Task: estimate the DFT-r2SCAN result for NaFe2As2 [#139].
Answer: net magnetic moment 0.00 μB/atom

Q: What does r2SCAN+rVV10 give for Cs2Th2O5 [C2/m]?
A: The net magnetic moment is 0.00 μB/atom.

Q: What does r2SCAN+rVV10 give for Ba2CrRuO6 [#225]?
A: The net magnetic moment is 0.00 μB/atom.

Q: What does DFT-PBE give for KScSe2 [R-3m]?
A: The net magnetic moment is 0.00 μB/atom.

Q: What does DFT-r2SCAN give for Mn6FeOsIr2 [I41md]?
A: The net magnetic moment is 0.00 μB/atom.

Task: estimate the DFT-r2SCAN result for CaCo5 [#191].
Answer: net magnetic moment 1.46 μB/atom

Task: estimate the DFT-r2SCAN result for BaRh2GeAs [#107].
Answer: net magnetic moment 0.00 μB/atom

Task: estimate the DFT-r2SCAN result for BaReO3 [C2/m].
Answer: net magnetic moment 0.00 μB/atom

Task: estimate the DFT-r2SCAN result for gamma-CuBe.
Answer: net magnetic moment 0.00 μB/atom

Q: What does DFT-r2SCAN give for BaOs2O6 [#162]?
A: The net magnetic moment is 0.00 μB/atom.

Q: What does DFT-PBE give for SmPd2Sn [#194] (remark: 4f moments left out)?
A: The net magnetic moment is 0.00 μB/atom.

Task: estimate the DFT-r2SCAN result for Ba3CdTiN4 [P4/nmm].
Answer: net magnetic moment 0.00 μB/atom

Task: estimate the DFT-PBEsol result for NpCoB4 [#55] (remark: the magnetic order is undecided).
Answer: net magnetic moment 0.49 μB/atom

Q: What does DFT-r2SCAN give for Cu2ZnTiSe4 [#121]?
A: The net magnetic moment is 0.00 μB/atom.

Task: estimate the r2SCAN+U result for Na4Co3F12 [#2].
Answer: net magnetic moment 0.26 μB/atom

Task: estimate the DFT-PBE result for NpZn2Si2 [#139].
Answer: net magnetic moment 0.00 μB/atom